{"compound": "amorphous In-Ga-Zn-O (In:Ga:Zn = 5:1:6)", "system": "O atom (bonded to 2 In and 2 Zn; 2.86 Å from the defect) at interstitial H (charge -1; as a hydroxyl; nearest metals In at 2.2 Å, Zn at 2.4 Å, Zn at 2.5 Å, In at 2.5 Å and In at 2.9 Å)", "method": "HSE06 on r2SCAN geometries", "remark": "such values missed their lab check; a learned potential made the glass; metals trap two of the electrons, and in HSE06 such forms are almost never as stable as charge +1; includes a lasting rearrangement of the glass", "¹⁷O quadrupolar coupling constant C_Q [MHz]": 4.61}